DFT results

crystal & symmetry & system & method & E_strained − E_unstrained [meV atom⁻¹] & avg. in-plane stress (+ = tension) [GPa] \\
\hline
VMnAl₂ & No. 123 & +3% biaxial strain parallel to (001), zero out-of-plane strain & DFT (LDA) & 25.44 & 9.868 \\